Calculations on Li4SO3H4 (Pm, No. 6) with HSE06 yield a mean distance from O to its nearest neighbour of 0.964 Å and a mean distance from S to its nearest neighbour of 1.344 Å.
Calculations on YHOSe (P2_1/m, No. 11) with r²SCAN yield a mean distance from O to its nearest neighbour of 0.972 Å.